Calculated properties

## surface reaction CHCHCHCHCHO_ads → CHCHCCHCHO_ads + H_ads on single-crystal Ru(0001)
r2SCAN+rVV10//rev-vdW-DF2 results
remark: not checked against measurements
surface reaction energy ΔE, each adsorbate in its own cell: -0.37 eV

## InGaZnO$_{4}$ (amorphous, quench rate = 270 K/ps), In atom (bonded to 5 O at 2.04 to 2.34 Å), pristine, quenched model 5
r2SCAN with semicore states results
remark: such values missed their lab check, which had only other elements; a learned potential made the glass; the sign means little, as η is near 1
quadrupole coupling constant C_Q of ¹¹⁵In: -313 MHz